Simulation summary

reaction Ru(C6H6)(chd)* → Ru(cyclo[CH2CHCHCHCHCH])(C6H6)* + H* on Ru(0001) precovered with 10.1 H per nm², 1.59 nm² cell, chd: 1,3-cyclohexadiene | rev-vdW-DF2 (remark: the search may have missed a lower arrangement of the layer) | length of the breaking C-H bond in the transition state: 1.60 Å | modulus of the imaginary harmonic frequency of the transition structure on a rigid slab: 875 cm^-1 | net adsorbate charge at the transition state from Bader analysis: -0.01 e | ZPE difference between transition state and initial state: -0.14 eV
reaction Mo(C6H6)2* → Mo(cyclo[CCHCHCHCHCH])(C6H6)* + H* on Mo(110) precovered with 9.1 NH per nm², surface cell area 1.75 nm² | rev-vdW-DF2 (remark: the barrier may be too high, as the path starts above the reactants' lowest state; the layer rearranges into a higher form than its reference, and a lower one may exist) | length of the breaking C-H bond in the transition state: 1.43 Å | modulus of the imaginary harmonic frequency of the transition structure on a rigid slab: 957 cm^-1 | net adsorbate charge at the transition state from Bader analysis: -0.87 e | ZPE difference between transition state and initial state: -0.15 eV
reaction Rh(acac)(cod)* → Rh(cyclo[CCH2CH2CHCHCH2CH2CH])(acac)* + H* on Rh(211), acac: acetylacetonate, cod: 1,5-cyclooctadiene | rev-vdW-DF2 | length of the breaking C-H bond in the transition state: 1.44 Å | modulus of the imaginary harmonic frequency of the transition structure on a rigid slab: 713 cm^-1 | net adsorbate charge at the transition state from Bader analysis: -0.26 e | ZPE difference between transition state and initial state: -0.12 eV